Calculations on TaVWRu (P4mm) with r2SCAN yield a calculated density of 14.18 g/cm^3, a mean NN distance of 2.667 Å, a cell parameter a of 3.112 Å, a lattice parameter c of 6.251 Å and an average distance from the W site to its 14 nearest neighbors of 2.879 Å.

Calculations on B2Sc3N5 (R3m) with optPBE-vdW (remark: doubtful) yield an electron effective mass of 1.92 m_e.